First-principles data

A K dopant on a Ba site in BaH2 [Fm-3m, no. 225] (1 in 16) was studied in GGA-PBEsol, where its lattice constant a equals 6.281 Å, its mean distance from the doped site to its 8 nearest neighbours equals 2.873 Å and its change in volume per atom equals 0.400 %. The (10-10) surface of MgTe [P6422, no. 181] (10.3 Å film) was studied in PET-OMAD-S (machine-learned potential), where its surface energy equals 0.38 J/m2. The (100) surface of ordered Si0.5Ge0.5 [Iba2, no. 45] (10.2 Å film, hydrogen-capped) was studied in GGA-PBEsol, where its electron affinity equals 4.00 eV. Within HSE06@PBE, the (100) surface of Bi2Se3 [Pnma, no. 62] (11.7 Å film) is found to have a calculated band gap of 1.48 eV. In experiments on bulk Bi2Se3 (tetradymite, R-3m), the band gap is 0.27 eV (298 K). Within rev-vdW-DF2, a two-dimensional crystal of ordered W0.5Mo0.5Te2 [Pmma, no. 51] (1 layer) is found to have an ionization energy of 4.90 eV. Within PW91, the (001) surface of Ge2W [I4/mmm, no. 139] (12.3 Å film) is found to have a work function of 4.51 eV. Within GGA-PBEsol, TiPd3Si3Ge [Pm] is found to have a volume of 14.9 Å³/atom. Neutral antisite N on the Br sublattice in Br2H8N4Zn [C2/m, no. 12] (30-atom cell) was studied in GGA-PBEsol, where its net spin moment of the cell equals 1.999 μB and its largest spin moment on one atom equals 1.184 μB. Within PBE+D3(BJ), a two-dimensional crystal of SSeSn [Cm, no. 8] (2 layers) (remark: doubtful) is found to have an ionization energy of 6.09 eV. The (11-20) surface of Al2AsInP2 [P3m1, no. 156] (4.0 Å film) was studied in GGA-PBEsol, where its mean distance to the nearest neighbour equals 2.359 Å, its distance between the film's outermost nuclei equals 2.629 Å and its shortest distance between two atoms equals 2.300 Å. Ge2SeSnTe2 [P3m1, no. 156] was studied in GGA-PBE, where its bulk modulus equals 33 GPa. Cs6Cu2SO [P-3m1] was studied in GGA-PBEsol, where its highest zone-centre vibration of the computed cell equals 253.7 cm⁻¹ and its hole mass (harmonic mean over directions) equals 1.378 m_e. Within GGA-PBEsol, the (11-20) surface of ordered Cd0.8Hg0.2S [R3m, no. 160] (4.1 Å film) is found to have a surface energy of 0.32 J/m2. Within GGA-PBEsol, C5Ge18Sn [P31m, no. 157] is found to have an energy of formation of 0.48 eV/atom. A C dopant on a N site in cubic antiperovskite Ba3BiN (25% C) was studied in GGA-PBE, where its calculated gap between filled and empty levels equals 0.000 eV. The (100) surface of Pb3STe2 [I4/mmm, no. 139] (4.5 Å film) was studied in GGA-PBEsol, where its ionization energy equals 4.76 eV. The (010) surface of CHf4N [Cmmm, no. 65] (11.4 Å film) was studied in GGA-PBE, where its surface energy equals 2.11 J/m2. Within MACE-MPA-0 (machine-learned potential), the (100) surface of As2CoFe [Pmn21, no. 31] (8.5 Å film) is found to have a surface energy of 1.33 J/m2. Br2PRbTi [P-6m2, no. 187] was studied in GGA-PBEsol, where its density of states within about 0.4 eV of the Fermi level equals 0.302 states/eV per atom. AlInN2 [Cm] was studied in r²SCAN, where its mean electronic relative permittivity equals 5.635 and its long-wavelength refractive index (mean over directions) equals 2.374. Within GGA-PBEsol, the (100) surface of Ge4NbRe [C2/m, no. 12] (16.5 Å film) is found to have a mean distance to the nearest neighbour of 2.645 Å, a distance between the film's outermost nuclei of 15.46 Å and a shortest distance between two atoms of 2.576 Å. Pd substituting for Co in fluorite-type CoSi2 [Fm-3m] (1 in 8) was studied in GGA-PBEsol, where its density of states within about 0.4 eV of the Fermi level equals 0.305 states/eV per atom. A Bi dopant on a Mg site in AsKMg [Pmmn, no. 59] (under -3% of biaxial strain in the (100) plane (on the ordered crystal's own axes), 1 in 8) was studied in mBJ, where its net spin moment of the cell equals 1 μB and its largest spin moment on one atom equals 0.313 μB. Within WC, fcc Ir [Fm-3m, no. 225] is found to have a density of states within about 0.4 eV of the Fermi level of 0.991 states/eV per atom. Within GGA-PBE, B2 AlNi [Pm-3m, no. 221] is found to have a lattice constant a of 2.893 Å, a density of 5.876 g/cm³, a mean distance to the nearest neighbour of 2.505 Å and a shortest distance between two atoms of 2.505 Å. As measured, it has a = 2.886 Å (CsCl type (B2)) and a density of 5.88 g/cm³. Within GGA-PBEsol, a neutral Zr vacancy defect in C3Hf2Zr [P-3m1, no. 164] (24-atom cell) is found to have a density of states within about 0.4 eV of the Fermi level of 0.300 states/eV per atom. Within SevenNet-l3i5 (machine-learned potential), the (11-20) surface of BaPtSb [P-6m2] (11.3 Å film) is found to have a surface energy of 0.50 J/m2. Ag3Bi2InO6 [C2/m, no. 12] was studied in GGA-PBE, where its energy of formation equals -0.84 eV/atom. Within PBE+D3(BJ), the (010) surface of Cd2O4Sn [Pbam, no. 55] (10.0 Å film) is found to have an electron affinity of 5.18 eV. Within GGA-PBE, W substituting for Ti (11-fold site) in Ti2Pd3Si2 [R3m] (1 in 8) (remark: doubtful: it includes the strain energy of another functional's geometry) is found to have a substitution energy of 2.93 eV. The (100) surface of MgO3Si [C2/m, no. 12] (18.8 Å film) was studied in HSE06@PBE, where its ionization energy equals 9.09 eV. CoFeNi8PdPt [Pm, no. 6] was studied in GGA-PBE, where its energy of formation equals -0.03 eV/atom.